Simulation summary

* orthorhombic AlAuCaZn$_{2}$ in Imm2: r2SCAN plasma frequency 6.51 eV, root-mean-square Fermi velocity 8.36 ×10⁵ m/s, ρ·λ 10.1 ×10⁻¹⁶ Ω m², ħω_p,min 5.96 eV, ħω_p (max) 7.07 eV, resistivity × MFP along the best axis 8.48 ×10⁻¹⁶ Ω m²
* rhombohedral B$_{6}$CaFe$_{12}$ in R$\bar{3}$m: r2SCAN plasma frequency 3.21 eV, root-mean-square Fermi velocity 2.84 ×10⁵ m/s, ρ·λ 16.4 ×10⁻¹⁶ Ω m², ħω_p,min 3.07 eV, ħω_p (max) 3.28 eV, resistivity × MFP along the best axis 15.8 ×10⁻¹⁶ Ω m²
* tetragonal Ca$_{2}$LiPt$_{4}$Si$_{3}$ in P$\bar{4}$m2: r2SCAN plasma frequency 4.38 eV, root-mean-square Fermi velocity 5.19 ×10⁵ m/s, ρ·λ 13.9 ×10⁻¹⁶ Ω m², ħω_p,min 3.29 eV, ħω_p (max) 4.84 eV, resistivity × MFP along the best axis 11.1 ×10⁻¹⁶ Ω m²
* tetragonal AsLa$_{5}$NSb$_{2}$ in P4/mmm: r²SCAN+rVV10 plasma frequency 2.90 eV, root-mean-square Fermi velocity 3.76 ×10⁵ m/s, ρ·λ 23.6 ×10⁻¹⁶ Ω m², ħω_p,min 1.54 eV, ħω_p (max) 3.38 eV, resistivity × MFP along the best axis 17.9 ×10⁻¹⁶ Ω m²
* monoclinic CaLa$_{6}$Mg in C2/m: r2SCAN plasma frequency 1.89 eV, root-mean-square Fermi velocity 1.97 ×10⁵ m/s, ρ·λ 29.3 ×10⁻¹⁶ Ω m², ħω_p,min 1.79 eV, ħω_p (max) 1.98 eV, resistivity × MFP along the best axis 27.5 ×10⁻¹⁶ Ω m²
* tetragonal AgAsRhSr in P4/nmm: r2SCAN plasma frequency 4.11 eV, root-mean-square Fermi velocity 6.79 ×10⁵ m/s, ρ·λ 22.1 ×10⁻¹⁶ Ω m², ħω_p,min 2.43 eV, ħω_p (max) 4.73 eV, resistivity × MFP along the best axis 17.3 ×10⁻¹⁶ Ω m²
* cubic CuGePdRh in F$\bar{4}$3m: r2SCAN plasma frequency 5.80 eV, root-mean-square Fermi velocity 5.16 ×10⁵ m/s, ρ·λ 9.58 ×10⁻¹⁶ Ω m²
* orthorhombic CaMgSi$_{2}$ in Pnma: r2SCAN plasma frequency 2.14 eV, root-mean-square Fermi velocity 4.42 ×10⁵ m/s, ρ·λ 51.2 ×10⁻¹⁶ Ω m², ħω_p,min 2.06 eV, ħω_p (max) 2.22 eV, resistivity × MFP along the best axis 44.5 ×10⁻¹⁶ Ω m²
* LaSn2Te4 in Cmcm: r²SCAN+rVV10 plasma frequency 2.71 eV, root-mean-square Fermi velocity 4.56 ×10⁵ m/s, ρ·λ 31.9 ×10⁻¹⁶ Ω m², ħω_p,min 2.08 eV, ħω_p (max) 3.63 eV, resistivity × MFP along the best axis 18.7 ×10⁻¹⁶ Ω m²
* tetragonal GaGe$_{3}$Pt$_{4}$Y$_{2}$ in P$\bar{4}$m2: r2SCAN plasma frequency 4.65 eV, root-mean-square Fermi velocity 5.61 ×10⁵ m/s, ρ·λ 13.4 ×10⁻¹⁶ Ω m², ħω_p,min 3.27 eV, ħω_p (max) 5.21 eV, resistivity × MFP along the best axis 10.6 ×10⁻¹⁶ Ω m²
* monoclinic Al$_{2}$Ca$_{3}$Ge$_{4}$ in C2/m: r2SCAN plasma frequency 3.18 eV, root-mean-square Fermi velocity 5.10 ×10⁵ m/s, ρ·λ 25.8 ×10⁻¹⁶ Ω m², ħω_p,min 2.33 eV, ħω_p (max) 4.10 eV, resistivity × MFP along the best axis 15.6 ×10⁻¹⁶ Ω m²
* orthorhombic C$_{2}$FeY in Amm2: r2SCAN plasma frequency 0.28 eV, root-mean-square Fermi velocity 1.38 ×10⁵ m/s, ħω_p,min 0.18 eV, ħω_p (max) 0.32 eV, resistivity × MFP along the best axis 784 ×10⁻¹⁶ Ω m²
* hexagonal CLu$_{2}$Tl in P6$_{3}$/mmc: r2SCAN plasma frequency 3.38 eV, root-mean-square Fermi velocity 4.94 ×10⁵ m/s, ρ·λ 32.1 ×10⁻¹⁶ Ω m², ħω_p,min 0.60 eV, ħω_p (max) 4.11 eV, resistivity × MFP along the best axis 22.1 ×10⁻¹⁶ Ω m²
* orthorhombic CaIn$_{2}$Pd$_{5}$ in Immm: r2SCAN plasma frequency 4.05 eV, root-mean-square Fermi velocity 5.99 ×10⁵ m/s, ρ·λ 20.7 ×10⁻¹⁶ Ω m², ħω_p,min 3.13 eV, ħω_p (max) 5.13 eV, resistivity × MFP along the best axis 15.8 ×10⁻¹⁶ Ω m²
* Ag2(PF6)F2 in P-3m1: r2SCAN plasma frequency 1.82 eV, root-mean-square Fermi velocity 4.73 ×10⁵ m/s, ρ·λ 70.3 ×10⁻¹⁶ Ω m², ħω_p,min 0.14 eV, ħω_p (max) 3.14 eV, resistivity × MFP along the best axis 23.5 ×10⁻¹⁶ Ω m²
* tetragonal BaMn$_{4}$O$_{8}$ in I4/m: r²SCAN+U plasma frequency 1.88 eV, root-mean-square Fermi velocity 2.98 ×10⁵ m/s, ρ·λ 42.2 ×10⁻¹⁶ Ω m², ħω_p,min 0.77 eV, ħω_p (max) 3.07 eV, resistivity × MFP along the best axis 15.8 ×10⁻¹⁶ Ω m²